Compound & Space group & Theory & Result \\
\hline
AgInS2 (silver indium sulfide) & Pna2_1, orthorhombic & HSE06 hybrid DFT & formation energy -0.56 eV/atom \\
TlAgBiF6 & Cmmm & GW (G0W0@HSE06) & calculated band gap 4.23 eV \\